With HSE06, we obtain for MgSn(AsO4)2 [C2/m] a calculated E_g^dir of 3.70 eV.

With r2SCAN, we obtain for NaEuNb2O6 [Fm-3m] a ΔE_f of -2.92 eV per atom.

With r2SCAN+DMFT at 600 K with a fixed double counting, we obtain for TiMn intermetallic [Pm-3m] (double counting: fixed, bands: r2scan, kelvin: 600) a minimum of the magnetic-ion character at the VBM and at the CBM (DMFT, 0 if gapless or if the gap is set by a wide band) of 0.00 %.

With r2SCAN, we obtain for the (111) surface of Cs2RbScF6 [Fm-3m] (remark: perhaps lowered by a distortion) a surface energy σ of 0.65 J/m2.